Crystal  Case  Theory  Remark  ΔG of the first intermediate (adduct) vs. separated reactants at 25 °C [kJ/mol]  Relative free energy of the bond-cleaved second intermediate bearing a new group on its center (25 °C, sum of isolated reactants set to zero) [kJ/mol]  Free energy of the H-transfer transition state TS3 relative to the isolated reactants at 25 °C [kJ/mol]
attack of aqueous HF$_2$⁻ on the SiGeSn cluster model Si(SiH$_3$)(SnH$_3$)(OH)-SiH$_3$ with cleavage of the Si–Si bond  associative attack at 1 molar etchant, with 3 more water molecules included explicitly  ωB97M-V/C-PCM//B3LYP-D4  this method missed its lab check  14.0  67.5  71.7